Simulation summary

We ran HSE06 ΔSCF on r2SCAN+rVV10 geometries on a surface Hf atom (bonded to 6 O, and to O of the adsorbate; 1.9 Å below the adsorbate-free surface's top heavy atom; one of 2 alike) beside the adsorbed product of the step Fe(CO)5 → Fe(CO)4* + CO on monoclinic HfO$_2$($\bar{1}$11) hydroxylated to 2.3 bridged and 2.3 terminal OH groups/nm² (at a coverage of 0.76/nm²) (remark: its lab check passed, but had no case like this; its calibration, in a metal, may not carry over; the product may have lower forms; less sure, as electrons probably drifted into a level that the hole pulls down; less sure for a transition metal in a compound) and found that its Hf 4f7/2 binding energy (referenced to the vacuum level of the adsorbate-free surface, calibrated to one measured line) is 21.53 eV.
We ran DFT-r2SCAN on an In-for-Ga substitution neighboring a Ge-for-Ga substitution in GaN (gallium mononitride) (charge +1, atom: N with 1 Ge at 1.86 Å, 2 Ga at 1.97 to 1.98 Å and 1 In at 2.14 Å, 1.9 Å from the defect) and found that its N Bader charge q (ground state) is -1.60 e and its defect-induced change in the Bader charge on nitrogen is 0.01 e.
When an Au-for-Si substitution in zincblende Si$_{0.5}$Ge$_{0.5}$ (No. 216) (chemically ordered alloy, total spin moment of 0 μ_B in the -1 charge state and 1 μ_B in the -2 charge state) is calculated with DD-r2SCAN (remark: the spin is unsure; the same atoms are lower as another defect; such values missed their lab check), the emission bandwidth at 0 K for hole capture by a center of charge -2 is 0.09 eV.
When the gas-phase dissociative electron attachment e⁻ + CoCp(PMe3) → Co(PMe3)⁻ (as loosely held pieces) + Cp is calculated with PBE0-D3(BJ)//ωB97X-D3(BJ) (remark: not checked against measurements), the reaction threshold energy from thermochemistry at 0 K is 3.69 eV.
When an O atom (bonded to 1 In and 2 Ga; 3.27 Å from the defect) at an O vacancy with one H 2.8 Å away (charge -1; as H on metal; the missing O was bonded to 3 In and 1 Ga; the metals nearest to the vacant site are Ga at 1.4 Å, In at 2.0 Å, In at 2.5 Å, In at 3.6 Å and Ga at 3.9 Å) in amorphous In-Ga-Zn oxide (In:Ga:Zn = 3:1:1) is calculated with HSE06 on r2SCAN geometries (remark: such values missed their lab check; a learned potential made the glass; metals trap two of the electrons, and in HSE06 such forms are almost never as stable as charge +1), the electric quadrupole coupling constant C_Q of the O-17 nucleus is 6.32 MHz.
We ran r2SCAN+rVV10 on layered hexagonal (held flat) AlN with Zn on 8.33% of the cation sites and Ti on 8.33% of the cation sites (clamped to the wurtzite phase's (0001) plane at +2% biaxial strain, one quasi-random Al40Zn4Ti4N48 cell) and found that its effective coordination number around N is 3.9 and its average bond length of N is 1.889 Å.
When a near-interface O vacancy with N incorporated in an amorphous Al$_2$O$_3$/bixbyite In$_2$O$_3$(001) stack (distance from interface 1 into the amorphous Al$_2$O$_3$: 1.2 Å) is calculated with HISS (remark: one site in one model; includes a wider rearrangement of the stack; the same calculation in HSE06 missed its lab check), the ε(+4/+2) − E$_{VBM}$ of bixbyite In$_2$O$_3$ is 2.45 eV.
We ran DFT-PBEsol on a single W atom adsorbed on the Ta(110) surface at a biaxial tensile strain of 3% (remark: the same calculation in r2SCAN+rVV10 missed its lab check on metal adatoms) and found that its adsorption energy referenced to the isolated gas-phase atom (negative if bound) is -7.372 eV.